Relaxed structures from a DFT study of these cases:
- trichloro(cyclopentadienyl)hafnium adsorbed on a full inhibitor layer of (dimethylamino)trimethylsilane (bound by SiMe3(NMe2) + H* → SiC3H9* + C2H7N; 2.5 per nm²) on amorphous HfO2 with 6.7 OH per nm²
- the reaction O-[C3H9Si]* + HfCpCl3 → O-Hf(C5H5)Cl2* + [C3H9Si]Cl (HfCpCl3 = trichloro(cyclopentadienyl)hafnium) at a full inhibitor layer of (dimethylamino)trimethylsilane (bound by SiMe3(NMe2) + H* → SiC3H9* + C2H7N; 2.5 per nm²) on amorphous HfO2 with 6.7 OH per nm²
- the reaction O-H* + HfCpCl3 → O-Hf(C5H5)Cl2* + HCl (HfCpCl3 = trichloro(cyclopentadienyl)hafnium) at a full inhibitor layer of (dimethylamino)trimethylsilane (bound by SiMe3(NMe2) + H* → SiC3H9* + C2H7N; 2.5 per nm²) on amorphous HfO2 with 6.7 OH per nm²
- the reaction O-H* + HfCpCl3 → O-HfCl3* + CpH (HfCpCl3 = trichloro(cyclopentadienyl)hafnium) at a full inhibitor layer of (dimethylamino)trimethylsilane (bound by SiMe3(NMe2) + H* → SiC3H9* + C2H7N; 2.5 per nm²) on amorphous HfO2 with 6.7 OH per nm²
- trichloro(cyclopentadienyl)hafnium adsorbed on a full inhibitor layer of (dimethylamino)trimethylsilane (bound by SiMe3(NMe2) + H* → SiC3H9* + C2H7N; 2.5 per nm²), less one molecule per cell, on amorphous HfO2 with 6.7 OH per nm²
- the reaction O-H* + HfCpCl3 → O-HfCl3* + CpH (HfCpCl3 = trichloro(cyclopentadienyl)hafnium) at a full inhibitor layer of (dimethylamino)trimethylsilane (bound by SiMe3(NMe2) + H* → SiC3H9* + C2H7N; 2.5 per nm²), less one molecule per cell, on amorphous HfO2 with 6.7 OH per nm²
- the reaction O-H* + HfCpCl3 → O-Hf(C5H5)Cl2* + HCl (HfCpCl3 = trichloro(cyclopentadienyl)hafnium) at a full inhibitor layer of (dimethylamino)trimethylsilane (bound by SiMe3(NMe2) + H* → SiC3H9* + C2H7N; 2.5 per nm²), less one molecule per cell, on amorphous HfO2 with 6.7 OH per nm²
- the reaction O-[C3H9Si]* + HfCpCl3 → O-Hf(C5H5)Cl2* + [C3H9Si]Cl (HfCpCl3 = trichloro(cyclopentadienyl)hafnium) at a full inhibitor layer of (dimethylamino)trimethylsilane (bound by SiMe3(NMe2) + H* → SiC3H9* + C2H7N; 2.5 per nm²), less one molecule per cell, on amorphous HfO2 with 6.7 OH per nm²

They can include metastable forms and reference structures, such as a clean host or a free molecule. Learned potentials proposed many of the starting structures, and made any amorphous part.

A slab (C9H38Hf28O63Si3), relaxed in r2SCAN+rVV10 with the first 49 atoms held:
141
Lattice="11.0452 0 0 -0.3012 10.8186 0 0 0 30" pbc="T T F"
H 3.936 6.808 6
O 4.147 7.473 6.655
H 0.503 1.544 7.021
H 2.618 3.776 7.005
O 1.034 0.885 7.479
O 1.971 3.436 7.627
H 6.892 8.544 7.691
O 1.544 9.102 7.87
O 9.528 8.735 8.066
Hf 3.057 7.979 8.209
H 4.377 10.627 8.22
O 2.018 6.307 8.3
O 4.565 9.685 8.312
O 6.901 8.257 8.61
Hf -0.088 9.996 8.559
O 10.165 4.413 8.75
Hf 2.333 1.742 8.914
O 4.261 1.958 8.916
Hf 1.026 4.792 8.981
H 6.879 6.044 8.958
O 9.872 0.572 9.287
O 6.962 5.309 9.578
O 7.571 2.533 9.751
Hf 8.725 8.243 9.782
O 1.72 0.124 9.932
Hf 5.617 9.168 10.042
O 1.548 3.061 10.13
Hf 8.717 4.309 10.109
O 3.958 7.954 10.117
Hf 5.618 2.347 10.356
O 9.403 6.454 10.389
O 10.53 9.066 10.431
O 5.564 0.263 10.567
Hf 8.797 1.012 10.78
O 7.66 9.826 10.836
O 0.983 5.385 10.872
O 5.046 4.194 10.951
O 6.887 7.56 10.973
O 9.74 2.813 11.216
Hf 6.206 5.764 11.69
O 1.466 8.172 11.661
Hf 0.733 10.249 11.7
Hf -0.152 6.857 11.828
Hf 0.517 3.438 11.92
O 7.726 4.499 11.956
O 4.279 2.079 12.061
O 6.846 1.814 12.203
Hf 3.387 7.977 12.179
O 5.192 9.052 12.168
O 9.967 0.183 12.262
O 0.999 1.495 12.349
O 4.184 6.127 12.352
Hf 5.173 0.304 12.642
O 10.286 5.047 12.6
O 2.785 10.193 12.569
Hf 7.384 8.703 12.745
Hf 4.042 3.953 12.818
O 9.402 8.106 12.794
O 2.07 4.025 13.151
O 6.753 6.889 13.473
O 6.716 10.471 13.469
Hf 7.483 3.152 13.581
O 5.806 4.312 13.617
O 0.441 9.91 13.731
O 0.368 6.887 13.931
Hf 10.791 1.073 13.995
O -0.056 3.166 14.208
O 2.991 8.096 14.239
O 8.861 1.755 14.299
Hf 10.222 5.164 14.586
O 4.212 10.801 14.559
O 3.848 2.768 14.799
O 8.289 4.683 14.833
Hf 10.134 8.607 14.752
Hf 2.249 10.071 14.758
O 6.486 1.868 14.939
O 7.924 8.78 14.851
Hf 7.901 0.167 15.14
O 1.555 1.236 15.078
Hf 1.868 3.356 15.109
H 5.786 4.8 15.052
O 3.211 5.216 15.174
Hf 7.395 6.671 15.367
Hf 1.905 6.815 15.383
O 9.614 10.537 15.389
O 9.434 6.848 15.623
O 0.745 5.047 15.825
Hf 4.821 1.46 15.905
O 0.983 8.639 15.869
O 5.889 5.261 15.955
O 3.082 10.81 16.689
H 6.41 8.541 16.849
O 6.714 0.169 16.854
O 6.501 7.586 16.896
Hf 4.169 4.875 16.984
O 2.548 3.453 17.163
O 2.945 6.651 17.208
H 10.497 2.786 17.261
H 2.733 0.157 17.377
H 0.324 1.253 17.392
O 5.117 2.931 17.396
H 6.001 3.06 17.753
C 0.083 2.179 17.92
H 2.946 7.162 18.02
H 9.267 10.383 18.043
H 8.356 8.864 18.082
Si 1.597 3.114 18.493
C 8.449 9.853 18.539
Si 6.849 10.809 18.455
H 7.985 2.344 18.569
H 0.536 5.336 18.613
H 10.52 1.92 18.792
O 4.629 5.31 18.846
H 5.231 8.995 18.803
C 7.424 1.675 19.231
H 2.737 1.043 19.321
C 1.078 4.698 19.315
C 5.455 9.934 19.314
H 4.551 10.55 19.305
H 6.885 7.282 19.362
H 6.482 2.155 19.507
H 8.739 9.704 19.583
C 2.596 2.069 19.673
H 1.944 5.253 19.681
H 3.586 2.508 19.815
H 7.538 5.746 19.914
H 8.01 1.576 20.149
H 0.425 4.494 20.168
C 6.833 6.545 20.165
H 3.727 7.949 20.21
Si 5.107 5.854 20.31
H 5.698 9.704 20.353
H 2.108 2.01 20.649
C 3.897 7.146 20.93
H 7.173 7.005 21.097
H 5.761 3.634 21.233
H 2.931 6.694 21.169
C 5.102 4.448 21.544
H 4.1 4.034 21.678
H 4.267 7.617 21.845
H 5.448 4.794 22.522

A slab (C14Cl3H43Hf29O63Si3), relaxed in r2SCAN+rVV10 with the first 49 atoms held:
155
Lattice="11.0452 0 0 -0.3012 10.8186 0 0 0 32.5" pbc="T T F"
H 3.936 6.808 6
O 4.147 7.473 6.655
H 0.503 1.544 7.021
H 2.618 3.776 7.005
O 1.034 0.885 7.479
O 1.971 3.436 7.627
H 6.892 8.544 7.691
O 1.544 9.102 7.869
O 9.528 8.735 8.066
Hf 3.057 7.979 8.209
H 4.377 10.627 8.22
O 2.018 6.307 8.3
O 4.565 9.685 8.312
O 6.901 8.257 8.61
Hf -0.088 9.996 8.559
O 10.165 4.413 8.75
Hf 2.333 1.742 8.914
O 4.261 1.958 8.916
Hf 1.026 4.792 8.981
H 6.879 6.044 8.958
O 9.872 0.572 9.287
O 6.962 5.309 9.578
O 7.571 2.533 9.751
Hf 8.725 8.243 9.782
O 1.72 0.124 9.932
Hf 5.617 9.168 10.042
O 1.548 3.061 10.13
Hf 8.717 4.309 10.109
O 3.958 7.954 10.117
Hf 5.618 2.347 10.356
O 9.403 6.454 10.389
O 10.53 9.066 10.431
O 5.564 0.263 10.567
Hf 8.797 1.012 10.78
O 7.66 9.826 10.836
O 0.983 5.385 10.872
O 5.046 4.194 10.951
O 6.887 7.56 10.973
O 9.74 2.813 11.216
Hf 6.206 5.764 11.69
O 1.466 8.172 11.661
Hf 0.733 10.249 11.7
Hf -0.152 6.857 11.828
Hf 0.517 3.438 11.92
O 7.726 4.499 11.956
O 4.279 2.079 12.061
O 6.846 1.814 12.203
Hf 3.387 7.977 12.179
O 5.192 9.052 12.168
O 9.979 0.18 12.258
O 1.004 1.497 12.357
O 4.181 6.122 12.35
Hf 5.174 0.304 12.631
O 10.294 5.047 12.604
O 2.789 10.189 12.561
Hf 7.383 8.691 12.748
Hf 4.04 3.963 12.807
O 9.402 8.111 12.78
O 2.077 3.981 13.157
O 6.766 6.872 13.486
O 6.714 10.468 13.455
Hf 7.498 3.152 13.586
O 5.803 4.297 13.597
O 0.449 9.921 13.737
O 0.363 6.909 13.928
Hf 10.803 1.076 14
O -0.06 3.171 14.229
O 2.994 8.109 14.241
O 8.873 1.746 14.259
O 4.498 0.039 14.537
Hf 10.209 5.176 14.59
Hf 10.127 8.608 14.737
O 8.288 4.678 14.819
O 7.937 8.789 14.838
Hf 2.259 10.08 14.755
O 6.527 1.88 14.979
O 3.884 2.827 14.956
H 5.795 4.787 14.97
Hf 7.909 0.163 15.11
O 1.56 1.25 15.105
Hf 1.856 3.365 15.131
O 3.202 5.225 15.126
Hf 7.365 6.677 15.405
Hf 1.899 6.833 15.388
O 9.62 10.542 15.404
O 9.421 6.864 15.614
O 0.753 5.081 15.8
Hf 4.87 1.428 15.949
O 5.879 5.217 15.898
O 0.987 8.648 15.878
H 6.152 8.63 16.646
O 6.236 7.673 16.711
O 3.12 10.757 16.68
O 6.629 0.004 16.755
Hf 4.167 4.81 16.884
O 2.456 3.517 17.203
O 2.952 6.581 17.208
H 2.775 0.126 17.367
O 5.029 2.856 17.501
H 10.388 3.285 17.64
H 9.195 1.363 17.69
H 3.197 7.189 17.908
H 8.92 9.489 17.918
H 7.869 2.495 17.976
H 1.098 0.787 18.123
H 10.904 4.853 18.221
H 0.066 8.264 18.225
Si 7.24 0.07 18.306
C 8.334 1.578 18.34
H 5.509 2.845 18.339
Cl 8.112 5.537 18.314
C 10.931 3.789 18.443
H 7.604 8.482 18.518
Si 1.627 3.185 18.606
C 8.081 9.455 18.621
O 4.848 5.452 18.69
H 0.702 6.691 18.673
C 1.593 1.344 18.927
C 0.08 7.517 19.026
H 2.596 0.945 19.105
H 10.111 7.141 19.165
H 4.882 9.957 19.193
H 5.104 0.887 19.311
H 8.74 1.781 19.333
H 2.574 9.395 19.26
C 5.766 0.029 19.44
H 10.371 3.621 19.366
H 8.505 9.55 19.625
H 1.024 1.169 19.843
Hf 6.31 5.424 19.854
H 3.188 7.881 19.936
H 2.552 5.063 19.963
C 2.45 3.982 20.073
C 2.576 8.762 20.152
H 3.443 3.567 20.262
H 5.785 8.402 20.273
Cl 6.326 3.138 20.533
Si 0.83 8.246 20.546
H 10.552 10.329 20.526
H 5.741 10.806 20.496
H 8.315 7.662 20.797
C 6.089 7.6 20.927
H 1.834 3.801 20.958
H 3.06 9.312 20.96
C 7.426 7.216 21.213
C -0.183 9.617 21.294
C 5.226 6.734 21.647
H 4.146 6.755 21.645
H 9.964 9.216 21.768
Cl 0.947 6.766 22.02
C 7.387 6.114 22.092
H 0.381 10.157 22.057
C 6.031 5.813 22.354
H 8.243 5.571 22.463
H 5.669 5.003 22.969

A slab (C11Cl2H34Hf29O63Si2), relaxed in r2SCAN+rVV10 with the first 49 atoms held:
141
Lattice="11.0452 0 0 -0.3012 10.8186 0 0 0 32.5" pbc="T T F"
H 3.936 6.808 6
O 4.147 7.473 6.655
H 0.503 1.544 7.021
H 2.618 3.776 7.005
O 1.034 0.885 7.479
O 1.971 3.436 7.627
H 6.892 8.544 7.691
O 1.544 9.102 7.869
O 9.528 8.735 8.066
Hf 3.057 7.979 8.209
H 4.377 10.627 8.22
O 2.018 6.307 8.3
O 4.565 9.685 8.312
O 6.901 8.257 8.61
Hf -0.088 9.996 8.559
O 10.165 4.413 8.75
Hf 2.333 1.742 8.914
O 4.261 1.958 8.916
Hf 1.026 4.792 8.981
H 6.879 6.044 8.958
O 9.872 0.572 9.287
O 6.962 5.309 9.578
O 7.571 2.533 9.751
Hf 8.725 8.243 9.782
O 1.72 0.124 9.932
Hf 5.617 9.168 10.042
O 1.548 3.061 10.13
Hf 8.717 4.309 10.109
O 3.958 7.954 10.117
Hf 5.618 2.347 10.356
O 9.403 6.454 10.389
O 10.53 9.066 10.431
O 5.564 0.263 10.567
Hf 8.797 1.012 10.78
O 7.66 9.826 10.836
O 0.983 5.385 10.872
O 5.046 4.194 10.951
O 6.887 7.56 10.973
O 9.74 2.813 11.216
Hf 6.206 5.764 11.69
O 1.466 8.172 11.661
Hf 0.733 10.249 11.7
Hf -0.152 6.857 11.828
Hf 0.517 3.438 11.92
O 7.726 4.499 11.956
O 4.279 2.079 12.061
O 6.846 1.814 12.203
Hf 3.387 7.977 12.179
O 5.192 9.052 12.168
O 9.973 0.173 12.257
O 0.998 1.49 12.343
O 4.18 6.119 12.344
Hf 5.172 0.303 12.634
O 10.293 5.045 12.601
O 2.793 10.188 12.563
Hf 7.385 8.693 12.746
Hf 4.042 3.972 12.801
O 9.403 8.108 12.782
O 2.084 3.946 13.152
O 6.761 6.879 13.49
O 6.709 10.466 13.456
Hf 7.494 3.15 13.588
O 5.8 4.297 13.602
O 0.452 9.913 13.733
O 0.365 6.9 13.926
Hf 10.801 1.072 13.988
O -0.063 3.164 14.218
O 2.994 8.101 14.242
O 8.872 1.745 14.252
O 4.497 0.041 14.547
Hf 10.203 5.171 14.586
Hf 10.135 8.607 14.742
O 8.283 4.676 14.825
O 7.941 8.794 14.836
Hf 2.259 10.074 14.759
O 6.522 1.873 14.975
O 3.899 2.845 15.04
H 5.808 4.809 14.972
Hf 7.916 0.164 15.105
O 1.568 1.243 15.079
Hf 1.849 3.352 15.131
O 3.191 5.214 15.092
Hf 7.369 6.695 15.409
Hf 1.895 6.822 15.389
O 9.628 10.545 15.392
O 9.422 6.86 15.608
O 0.746 5.062 15.794
O 5.881 5.241 15.901
O 0.987 8.639 15.874
Hf 4.885 1.406 15.977
H 6.237 8.651 16.74
O 3.113 10.755 16.691
O 6.691 0.041 16.796
Hf 4.156 4.744 16.843
O 6.325 7.693 16.782
O 2.418 3.482 17.21
O 2.944 6.518 17.197
H 2.77 0.088 17.389
H 9.161 1.753 17.47
O 5.035 2.828 17.526
H 0.752 0.978 17.603
H 7.72 2.712 17.799
H 10.385 3.996 17.94
H 9.248 9.933 17.876
H 3.153 7.065 17.956
C 8.325 1.884 18.171
Si 7.411 0.258 18.291
H 5.498 2.876 18.371
H 8.037 8.749 18.373
C 1.059 1.33 18.593
Si 1.577 3.133 18.603
H 0.339 5.269 18.613
O 4.838 5.387 18.639
Cl 8.202 5.832 18.563
C 8.406 9.76 18.554
C 0.074 4.214 18.716
H 1.859 0.683 18.969
H 8.764 2.193 19.122
H 0.21 1.187 19.268
H 5.277 0.923 19.398
H 5.221 10.001 19.382
C 6.026 0.14 19.533
H 8.81 9.808 19.57
H 10.619 4.081 19.68
Hf 6.237 5.593 19.861
H 3.57 2.849 20.087
C 2.647 3.431 20.099
H 2.921 4.484 20.189
H 4.314 7.986 20.333
H 6.927 8.607 20.277
H 6.369 0.192 20.568
Cl 6.439 3.345 20.631
C 5.093 7.515 20.913
C 6.469 7.846 20.885
H 2.087 3.149 20.996
C 4.925 6.434 21.809
C 7.145 6.987 21.786
H 3.997 5.927 22.029
H 8.21 6.974 21.963
C 6.195 6.115 22.352
H 6.398 5.316 23.048
